Calculated properties

crystal  symmetry  case  functional  remark  isotropic aggregate VS [km s⁻¹]  θD from elastic constants [K]
Nb2Rh  Fmmm  -  HISS  -  2.133  283.8
CdGeTeO6  P-31c  -  MACE-MPA-0 (machine-learned potential)  -  2.911  417.8
TaCr2AlC2  P6_3/mmc  -  HSE06  -  4.021  576.1
CrPt2Al  P4/mmm  on the lattice of CrPt2Ga  r²SCAN  -  2.632  356.2
MoAu5  P-62m  -  GGA-PBEsol  -  1.739  228.4
K2CdGeSe3S  Cmc21  -  PET-OMat-S (machine-learned potential)  -  1.619  176.3
MgNi6Ga  P4/mmm  -  HSE06  -  2.913  428.1
Zr3NbAl2C2  P-6m2  -  MACE-MPA-0 (machine-learned potential)  -  3.812  493.8
PbZn2O3  Immm  -  HSE06  -  2.430  348.6
CaNiSi2  Cmmm  -  HSE06  -  4.265  550.1
ordered AgAlSe0.5S1.5  C2  -  GGA-PBEsol  -  2.141  258.7
YScO4  Cm  -  GGA-PBEsol  -  3.930  579.0
AlFeNi2C  P4/mmm  -  GGA-PBEsol  -  3.756  575.3
Pt7Co  I4/mmm  -  GGA-PBEsol  not the ground state  2.060  282.5
GaBN2  R3m  -  GGA-PBEsol  -  5.052  818.1
CsTlAg2Br4  I222  -  r²SCAN  -  0.846  85.98
CuCdGaS3  Cc  P1 order with 71% unlike pairs  SevenNet-0 (machine-learned potential)  -  2.208  266.4
ZrIrCuAl  P-43m  -  PET-OMat-S (machine-learned potential)  -  1.915  256.4
V6MnCo  Cmmm  Cmmm order  MACE-MPA-0 (machine-learned potential)  -  2.938  423.3
TiScBr6  R-3  -  GGA-PBEsol  -  2.188  239.6
Fr3CuAg2Bi2  C2/m  -  GGA-PBEsol  -  0.874  87.24
UPd2Al3  P6/mmm  -  PBEsol+D3(BJ)-ATM  not the ground state  2.968  385.6
MnRh5Au2  I4/mmm  -  GGA-PBEsol  not the ground state  2.694  370.7
CeCo2Al3  P6/mmm  -  r²SCAN  doubtful  3.374  441.5